DFT results

MgC4O4 (space group I4_1/amd) by MACE-MPA-0 (machine-learned potential) (remark: without LO-TO splitting) → top zone-centre optical mode 2239 cm⁻¹
NbCo4Ge3 (space group I4/mmm) by PET-OMat-S (machine-learned potential) (remark: without LO-TO splitting) → top zone-centre optical mode 260 cm⁻¹